Calculated properties

tetragonal Zr4NbN4 (100) [I4/m] (7.1 Å film) was studied in r²SCAN+D3(BJ)+SOC, where its work function φ equals 2.42 eV. tetragonal Hf3Zn2In (101) [P4/mmm] (11.7 Å film) was studied in r²SCAN, where its work function φ equals 4.03 eV. A (10-10) film of MgIn2As2 (about 10 Å thick (on the ordered crystal's own axes)) was studied in PBEsol, where its work function φ equals 4.81 eV. Within optB88-vdW, orthorhombic Sc2CuS (001) [Cmcm] (11.2 Å film) is found to have a work function φ of 3.09 eV. tetragonal LaYInGa (110) [P4mm] (10.4 Å film) was studied in r²SCAN+SOC, where its work function φ equals 3.20 eV. monoclinic Ag4Cu (001) [C2/c] (6.9 Å film) was studied in LDA, where its work function φ equals 4.85 eV. The (100) surface of HfTiZnGa [I-4m2] (8.2 Å film) was studied in r²SCAN+SOC, where its work function φ equals 4.05 eV. Within r²SCAN+D3(BJ), the (100) surface of Zr2Te [C2/m] (22.8 Å film) is found to have a work function φ of 4.03 eV.